With HSE06, we obtain for As1 Cu1 Mg1 (P4/nmm) a theoretical band gap of 0.2 eV.
With r2SCAN+rVV10, we obtain for Cl1 F5 Sn1 Tl2 (I4mm) a theoretical band gap of 4.2 eV.
Calculations on Cu1 Mn2 O9 Sr4 (P1) with HSE06 yield a theoretical band gap of 3.5 eV.
With HSE06, we obtain for Ba2 Fe3 O8 (P$\bar{1}$) a theoretical band gap of 2.1 eV.
Calculations on K2 O12 V1 W3 (C2/m) with r2SCAN+U yield a theoretical band gap of 1.0 eV.
Calculations on RbNaHgF6 (P312) with HSE06 yield a theoretical band gap of 2.6 eV.
Calculations on Ag2Cr3TaS8 (P2/m) with HSE06 yield a theoretical band gap of 1.4 eV.
Calculations on Ba2 Ga1 Mg16 (R3m) with r²SCAN yield a theoretical band gap of 0.0 eV.
With HSE06, we obtain for Cs3Tl3CdCl8 (R-3m) a theoretical band gap of 4.6 eV.
Calculations on Ag1 F6 Mg1 Zn1 (C2/c) with r²SCAN yield a theoretical band gap of 0.9 eV.
With HSE06, we obtain for Ge2 Ir1 Rh1 Sr1 (P4/nmm) a theoretical band gap of 0.0 eV.
With r²SCAN, we obtain for In4 Ir1 Pd3 (P4/mmm) a theoretical band gap of 0.0 eV.
Calculations on Li4 O5 Po1 (P$\bar{1}$) with HSE06 yield a theoretical band gap of 3.0 eV.
With HSE06, we obtain for LiMg2ScS4 (P2/m) a theoretical band gap of 2.4 eV.
Calculations on Cd1 F12 Mg3 Rb2 (R$\bar{3}$m) with HSE06 yield a theoretical band gap of 0.7 eV.
Calculations on Au1 K1 Np1 S3 (Cmcm) with HSE06 yield a theoretical band gap of 2.0 eV.
Calculations on Na3 O12 S3 V1 (P$\bar{1}$) with r2SCAN+U yield a theoretical band gap of 1.3 eV.
Calculations on Au5 Pd6 Sn1 (Immm) with r²SCAN yield a theoretical band gap of 0.0 eV.
With HSE06, we obtain for Cu1 F1 La1 P1 (P4/nmm) a theoretical band gap of 0.0 eV.
Calculations on Ge1 O6 Sc2 Zn1 (R3) with HSE06 yield a theoretical band gap of 5.3 eV.
Calculations on Ba1 F6 Mo1 Na1 (P312) with r2SCAN+U yield a theoretical band gap of 4.3 eV.
With HSE06, we obtain for Co4 Si1 (I4/m) a theoretical band gap of 0.0 eV.
Calculations on vesignieite (BaCu$_3$V$_2$O$_8$(OH)$_2$) (C2/m) with HSE06 yield a theoretical band gap of 3.5 eV.
Calculations on MnCrTiO6 (P42nm) with HSE06 yield a theoretical band gap of 1.8 eV.